{"compound": "rearranged form of amorphous HfO2 with F", "system": "recoil ejection of HfF from the surface, kick along the outward normal to the group HfF as a whole, which has 2 Hf-O and 3 Hf-F bonds to the surface and whose Hf lies 1.90 Å below the highest atom, 1.19 nm² cell at 0 K", "method": "r²SCAN molecular dynamics", "remark": "not checked against measurements; a learned potential made the glass; the threshold for a recoil of one of its atoms alone could be quite different", "E_th for ejection of Hf as HfF3O [eV]": 16.6}